Computed values

K2NiF4-type K2FeF4 by r²SCAN+U shifted to the HSE06 gap → RI (long-wavelength limit) 1.45, ε_∞ 2.11, optical constant n at 589 nm 1.46, birefringence Δn at long wavelengths 0.000, refractive-index anisotropy at 589 nm 0.001, Abbe number 73
SrThAs2 in R-3m, rhombohedral by r²SCAN+rVV10 shifted to the HSE06 gap → RI (long-wavelength limit) 3.36, ε_∞ 11.3, optical constant n at 589 nm 3.47, birefringence Δn at long wavelengths 0.258, refractive-index anisotropy at 589 nm 0.504, direct-transition absorption onset at α = 1 × 10⁴ cm⁻¹ 1.17 eV
C30H40CoN6 in P-1 by r²SCAN+rVV10 shifted to the HSE06 gap → RI (long-wavelength limit) 1.69, ε_∞ 2.86, optical constant n at 589 nm 1.72, birefringence Δn at long wavelengths 0.160, refractive-index anisotropy at 589 nm 0.173, Abbe number 33
RbKAsH in Cm, monoclinic by r²SCAN+rVV10 shifted to the HSE06 gap → RI (long-wavelength limit) 1.97, ε_∞ 3.88, optical constant n at 589 nm 2.34, birefringence Δn at long wavelengths 0.134, refractive-index anisotropy at 589 nm 0.437, direct-transition absorption onset at α = 1 × 10⁴ cm⁻¹ 2.00 eV